DFT results

MgZr2O5 in C2/m by HSE06 → calculated Eg (direct) 5.34 eV
Sr3CaH6F2 in Pm by HSE06 → calculated Eg (direct) 5.24 eV, bandgap calculated with spin–orbit coupling (SOC) 4.72 eV